r2SCAN gives a Na-on-Ni substitution in Ni$_{2}$Si (space group Pnma) (the lowest of the inequivalent sites, rich limits set by the pure elements or spontaneous vacancies, ignoring other compounds) (remark: not checked against measurements) a solution energy (Ni-rich, Na from bulk Na) of 2.66 eV and a solution energy (Si-rich, Na from bulk Na) of 1.87 eV.

rev-vdW-DF2 gives an ordered monolayer of the sulfonic acid C4H10O3S (R-SO3H → RSO3* + ½ H2, R = butyl) on pristine NiAl(110) (4.33 molecules per nm², 1 per cell) (remark: not checked against measurements) a reaction energy per molecule (from the uncoated surface and the gas, negative if favourable) of -2.08 eV, a reaction energy per area (from the uncoated surface and the gas, negative if favourable) of -9.0 eV/nm² and a work function of the uncoated surface of 4.97 eV.

r2SCAN+rVV10 predicts that the etch step (*GeH)(*Si)2Si(OH) + H2O(g) + H2O(g) → (*GeH)(*Si)Si(OH)2 + *SiH + H2O(g) (H2O breaking the Si-Si back bond, with a second H2O as the proton's relay) on OH/H-terminated Si$_{0.5}$Ge$_{0.5}$(100) (OH on Si and H on Ge in each dimer, alternating sides of the row) (at the Si that starts bonded to O at 1.66, Si at 2.35, Si at 2.36 and Ge at 2.47 Å, whose 2.36 Å bond breaks, 1.22 nm² cell) (remark: one random arrangement of the alloy) has a zero-point correction to the activation barrier (from the adsorbed state) of -0.10 eV, a zero-point correction to the transition-state energy (relative to the separated reactants) of 0.09 eV, a zero-point correction to the co-adsorption energy of both molecules before reaction of 0.20 eV and a zero-point correction to the reaction energy (from the separated reactants to the separated products) of 0.04 eV.

r2SCAN gives an O atom (bonded to 1 Ga and 2 Zn; 3.34 Å from the defect) at an O vacancy holding one H (charge -1; as H on metal; the missing O was bonded to 3 Ga; nearest metals Ga at 1.7 Å, Ga at 1.8 Å, Ga at 2.2 Å, Zn at 2.9 Å and Ga at 3.1 Å) in amorphous gallium zinc oxide with an atomic Ga:Zn ratio of 2:1 (remark: not checked against measurements; a learned potential made the glass; metals trap two of the electrons; without the cell's charged background, about 0.2 eV higher per unit of positive charge; with the core hole its sign may differ) an initial-state O 1s binding-energy shift (relative to its element's mean in the defect-free film) of -0.49 eV and an initial-state O 1s binding-energy shift (relative to the same atom without the defect) of -0.10 eV.

HSE06 gives a Be-on-Ga substitution in beta-Ga$_{2}$O$_{3}$ (space group C2/m) (on the Ga site with 4 O neighbours at a mean 1.84 Å, net spin 2 μB at charge +1 and 1 μB at charge 0) (remark: the same atoms are lower as another defect) a transition level above valence band (+1/0) of 0.56 eV and a transition level below conduction band (+1/0) of 3.64 eV.

r2SCAN+rVV10 gives the band of the symmetric Sn-H stretch of SnH3 bonded to Si (one mode per cell) at the reacting site after the step SnH4(g) → SnH3* + H* (at two bonded surface atoms (bare Si and bare Si)) on Si(110) covered with hydrogen except at the reacting site (1.3 nm² cell) (remark: the product may have lower forms) a mean length of the stretching bonds of 1.716 Å and a Cartesian force constant between the bond's two atoms (along the bond) of 12.4 eV/Å².

rev-vdW-DF2 predicts that an overlayer of NH$_{2}$ on Al-terminated Ni$_{2}$Al$_{3}$(10-11) (1.21 nm² cell) (remark: the surface itself rearranges; at best metastable in rev-vdW-DF2) has a work function (14.9 per nm²) of 2.64 eV and a mean Bader charge per adsorbate (14.9 per nm²) of -0.86 e.

r2SCAN with HSE06 band edges gives an interstitial Co atom in GaAl$_{3}$P$_{4}$ (space group P-43m) (an ordered alloy) (remark: a lower state may be missing) a highest stable charge of 1 e and a lowest stable charge of -1 e.

TASK gives P on Si's site with added H near the interface of nitrided SiO2 on 4H-SiC(11-20) (2.2 Å into the 4H-SiC from interface 1) (remark: one site in one model; a metastable level in HSE06; its depth differs with its charge; the same calculation in HSE06 missed its lab check) a transition level above valence band of 4H-SiC (+2/+1) of 2.23 eV and a transition level above valence band of 4H-SiC (+1/0) of 1.57 eV.

r2SCAN gives a Zn atom (bonded to 5 O; 3.40 Å from the defect) at interstitial H (charge -1; as H on metal; nearest metals Ga at 1.8 Å, In at 2.1 Å, Ga at 2.5 Å, Zn at 2.6 Å and Ga at 2.6 Å) in a-InGaZnO (In:Ga:Zn = 1:3:2) (remark: not checked against measurements; a learned potential made the glass; usually not the lowest form at this charge; without the cell's charged background, about 0.2 eV higher per unit of positive charge; with the core hole its sign may differ) an initial-state Zn 1s binding-energy shift (relative to its element's mean in the defect-free film) of -0.33 eV and an initial-state Zn 1s binding-energy shift (relative to the same atom without the defect) of -0.25 eV.

PBEsol on r2SCAN geometries predicts that interstitially incorporated Nb in amorphous Ta$_{4}$N (relaxed from the largest voids, mean over sites) (remark: not checked against measurements; a learned potential made the glass) has a solution energy (against bulk Nb) of 0.04 eV.

PBE0-D3(BJ) on r2SCAN+rVV10 geometries predicts that the reaction Si-H + HBr → Si-Br + H2 of one molecule with one Si-H bond in silicon-rich hydrogenated amorphous silicon nitride (SiN:H) with 13% H (modelled as Si52N56H16) (at one 1.48 Å bond picked as typical, with the attacked Si bonded to 1 H, 2 N and 1 Si, and the leaving H to 1 Si) (remark: barely checked against measurements; the glass is a bond-switching model; other bonds change too; probably about 0.2 eV too low, to judge by coupled cluster on molecules; the highest of 3 saddles; the molecule is no longer intact at the start; a higher saddle may lie on the way) has an activation barrier (from the molecule's lowest state beside the bond) of 1.80 eV.